DFT results

CCSD(T)//ωB97X-D3(BJ) run on gaseous CF3CH=CHCF3, name: (E)-1,1,1,4,4,4-hexafluoro-2-butene finished: ionization energy without geometry relaxation = 12.20 eV, adiabatic ionisation potential (AIP) = 11.68 eV, EA_ad = 0.34 eV
r2SCAN + harmonic transition-state theory run on Ta [Im-3m], interstitial oxygen diffusion, exposed to H2O and H2 at 1 bar each, extrapolated from infinite dilution, ignoring compound formation (remark: this method missed its lab check on diffusivities; beyond the dilute limit, so only a formal value) finished: log10 permeability in atoms/(m·s) at 100 °C = 31.3, log10 permeability in atoms/(m·s) at 400 °C = 26.4, log10 permeability in atoms/(m·s) at 800 °C = 24.3
HSE run on Si, substitutional copper (CuSi), lowest-energy structure taken separately for each charge (remark: the spin is unsure) finished: minimum principal component of the elastic dipole tensor for q = 0 (positive = expansive) = -10.5 eV, intermediate eigenvalue of the elastic dipole tensor in charge state 0 (positive for lattice expansion) = -0.9 eV, elastic dipole tensor, max. principal value (q = 0, > 0 for expansion) = 5.7 eV
scalar-relativistic MP2 run on an isolated pair of neutral Mo and Ru atoms, lowest electronic state found, spin-unrestricted (remark: unlike r2SCAN's) finished: number of excess majority-spin electrons at a distance of 0.45 Å = 2, number of excess majority-spin electrons at a distance of 0.5 Å = 2